Computed values

P5TaV4 (P-6m2)
functional: r²SCAN
elastic shear modulus: 124 GPa
E: 304 GPa

Ce5Pa (I4_1/amd)
functional: r²SCAN
elastic shear modulus: 35.3 GPa
E: 87 GPa

Na2HgCl4 (Imma)
functional: r²SCAN
elastic shear modulus: 8.3 GPa
E: 22 GPa

nickel carbodiimide (NiCN2) (R-3m)
functional: r2SCAN+rVV10
elastic shear modulus: 45 GPa
E: 122 GPa